Computed values

According to DFT-PBEsol, In₂C₃N₆ (R-3c, no. 167) has a ρ of 3.738 g/cm3, a mean distance to the closest neighbouring atom of 1.406 Å, a length of lattice vector a of 6.098 Å, a lattice parameter c of 28.95 Å and a mean separation ⟨d⟩ between indium and its 6 closest neighbors of 2.236 Å. At the DFT-PBEsol level, GeO₂ (P6₃/mmc, no. 194) shows a ρ of 2.699 g/cm3, a mean distance to the closest neighbouring atom of 1.735 Å, a length of lattice vector a of 5.668 Å, a lattice parameter c of 9.255 Å and a mean separation ⟨d⟩ between germanium and its 4 closest neighbors of 1.735 Å. Experimentally, GeO2 (phase not stated) has a density of 4.28 g/cm³. According to DFT-PBEsol, ordered Mg₀.₂₅Zn₀.₇₅O (P-43m, no. 215) has a ρ of 5.008 g/cm3, a mean distance to the closest neighbouring atom of 1.969 Å, a length of lattice vector a of 4.552 Å, a mean separation ⟨d⟩ between zinc and its 4 closest neighbors of 1.973 Å and a mean separation ⟨d⟩ between magnesium and its 4 closest neighbors of 1.966 Å. At the DFT-PBEsol level, SiC (P2₁, no. 4) shows a ρ of 3.140 g/cm3, a mean distance to the closest neighbouring atom of 1.735 Å and a mean separation ⟨d⟩ between carbon and its 4 closest neighbors of 1.761 Å. When SiC (α, P63mc) is measured, the density is 3.2 g/cm³ (ceramic, sintered). According to DFT-PBE, Ga₄In₃Al₅As₁₂ (P1, no. 1) has a ρ of 4.599 g/cm3, a mean distance to the closest neighbouring atom of 2.499 Å, a length of lattice vector a of 7.937 Å, a cell length b of 8.247 Å, a lattice parameter c of 10.67 Å and a mean separation ⟨d⟩ between indium and its 4 closest neighbors of 2.642 Å. According to DFT-PBE, Zn₂SO (P-4m2, no. 115) has a ρ of 4.659 g/cm3, a mean distance to the closest neighbouring atom of 2.126 Å, a mean separation ⟨d⟩ between oxygen and its 4 closest neighbors of 2.066 Å and a mean separation ⟨d⟩ between sulfur and its 4 closest neighbors of 2.307 Å. According to DFT-PBE, ordered Zr₀.₂₅Hf₀.₂₅Ti₀.₅O₂ (C222, no. 21) has a ρ of 5.238 g/cm3, a mean distance to the closest neighbouring atom of 1.998 Å, a length of lattice vector a of 5.537 Å, a cell length b of 10.21 Å, a lattice parameter c of 5.537 Å and a mean separation ⟨d⟩ between titanium and its 6 closest neighbors of 1.992 Å. At the DFT-PBEsol level, ordered Zn₀.₁₂₅Cd₀.₈₇₅S₀.₂₅Se₀.₂₅Te₀.₅ (Pm, no. 6) shows a ρ of 5.591 g/cm3, a mean distance to the closest neighbouring atom of 2.610 Å, a length of lattice vector a of 7.565 Å, a cell length b of 4.369 Å, a lattice parameter c of 14.46 Å and a lattice parameter β (conventional cell) of 100.1 °.